Computed values

Crystal	Symmetry	Functional	Result
Rb2MnSc2Se6	C2/m	r2SCAN + SOC	orbital magnetic moment of manganese with spins along [4 0 −1] 0.029 μB
Hf2MnFe3	P63/mmc, #194	r2SCAN + SOC	m_orb(Hf) for M ∥ c -0.047 μB; m_orb(Mn) for M ∥ c -0.012 μB; orbital moment per Hf atom (M ∥ a) -0.051 μB; orbital moment per Mn atom (M ∥ a) -0.003 μB; orbital moment per Fe atom (M ∥ a) 0.051 μB
Fe2RuPt8	C2/m, #12	r2SCAN + SOC	orbital magnetic moment of iron with spins along the b axis 0.074 μB; orbital magnetic moment of ruthenium with spins along the b axis 0.082 μB; orbital magnetic moment of iron with spins along [0.40 0 1] 0.081 μB; orbital magnetic moment of ruthenium with spins along [0.40 0 1] 0.073 μB
FePd12Cu3	P4/mmm, #123	r2SCAN + SOC	m_orb(Fe) for M ∥ c 0.066 μB; orbital moment per Fe atom (M ∥ a) 0.062 μB
Sr2TcO4	I4/mmm	r2SCAN + SOC	orbital magnetic moment of technetium with spins along [1 −1 0] -0.035 μB; orbital magnetic moment of technetium with spins along [110] -0.035 μB
CaMnFeGe2	I-4m2, #119	r2SCAN + SOC	m_orb(Mn) for M ∥ c 0.014 μB; m_orb(Fe) for M ∥ c 0.060 μB; orbital moment per Mn atom (M ∥ a) 0.017 μB; orbital moment per Fe atom (M ∥ a) 0.065 μB
VFeIr2	P4/mmm, #123	r2SCAN + SOC	m_orb(V) for M ∥ c 0.015 μB; m_orb(Ir) for M ∥ c 0.016 μB; orbital moment per V atom (M ∥ a) -0.013 μB; orbital moment per Fe atom (M ∥ a) 0.085 μB; orbital moment per Ir atom (M ∥ a) 0.020 μB
FeCo3Ge	Cmcm, #63	r2SCAN + SOC	m_orb(Fe) for M ∥ c 0.048 μB; orbital moment per Fe atom (M ∥ a) 0.048 μB
MnCuZnGa	Pmmm	r2SCAN + SOC	m_orb(Mn) for M ∥ c 0.010 μB; orbital moment per Mn atom (M ∥ a) 0.005 μB
LiNbO3-type lithium osmate	-	r2SCAN + SOC	m_orb(Os) for M ∥ c -0.045 μB; orbital moment per Os atom (M ∥ a) -0.058 μB
FeCu2Zn	P4mm	r2SCAN + SOC	m_orb(Fe) for M ∥ c 0.056 μB; orbital moment per Fe atom (M ∥ a) 0.057 μB
Rb3Fe2Cl9	P-3m1	r2SCAN + SOC	m_orb(Fe) for M ∥ c 0.031 μB; orbital moment per Fe atom (M ∥ a) 0.030 μB
NiTi2Te4	C2/m, #12	r2SCAN + SOC	orbital magnetic moment of nickel with spins along [0.54 0 1] 0.060 μB; orbital magnetic moment of titanium with spins along [0.54 0 1] -0.002 μB; orbital magnetic moment of nickel with spins along [−0.32 0 1] 0.035 μB; orbital magnetic moment of titanium with spins along [−0.32 0 1] -0.004 μB
MnIrSe4	P2/m, #10	r2SCAN + SOC	orbital magnetic moment of manganese with spins along [1 0 0.30] 0.014 μB; orbital magnetic moment of manganese with spins along [−0.42 0 1] 0.023 μB
MnInGaBr4	P21/m, #11	r2SCAN + SOC	orbital magnetic moment of manganese with spins along the b axis 0.016 μB; orbital magnetic moment of manganese with spins along [1 0 0.30] 0.014 μB
Ni8RhIr2	C2/m, #12	r2SCAN + SOC	orbital magnetic moment of rhodium with spins along [0.63 0 1] 0.056 μB; orbital magnetic moment of iridium with spins along [0.63 0 1] 0.098 μB; orbital magnetic moment of rhodium with spins along the b axis 0.058 μB; orbital magnetic moment of iridium with spins along the b axis 0.102 μB
FePd6Au	P4/mmm, #123	r2SCAN + SOC	m_orb(Fe) for M ∥ c 0.066 μB; orbital magnetic moment of iron with spins along [110] 0.062 μB; orbital magnetic moment of gold with spins along [110] 0.010 μB
Fe5Rh6Cu	Cmmm, #65	r2SCAN + SOC	orbital magnetic moment of copper with spins along the b axis 0.003 μB; orbital moment per Cu atom (M ∥ a) 0.002 μB
Mn2Co2NiRhGa2	P-4m2, #115	r2SCAN + SOC	m_orb(Mn) for M ∥ c 0.018 μB; orbital moment per Mn atom (M ∥ a) 0.018 μB
Y2MnSi2	C2/m, #12	r2SCAN + SOC	orbital magnetic moment of manganese with spins along the b axis 0.009 μB; orbital magnetic moment of manganese with spins along [1 0 0.96] 0.007 μB
Mn2Co4GaGe	R-3m	r2SCAN + SOC	m_orb(Mn) for M ∥ c 0.017 μB; orbital moment per Mn atom (M ∥ a) 0.017 μB
Y2Ni15Ir2	R-3m, #166	r2SCAN + SOC	m_orb(Y) for M ∥ c -0.014 μB; m_orb(Ir) for M ∥ c 0.076 μB; orbital moment per Y atom (M ∥ a) -0.007 μB; orbital moment per Ir atom (M ∥ a) 0.127 μB
BaSr2VF8	P2/m, #10	r2SCAN + SOC	orbital magnetic moment of vanadium with spins along [1 0 −0.42] -0.033 μB
CsFeCr2O8	P-3, #147	r2SCAN + SOC	orbital magnetic moment of iron with spins along [1 0.02 0.01] 0.013 μB; orbital magnetic moment of iron with spins along [0.49 1 0.08] 0.013 μB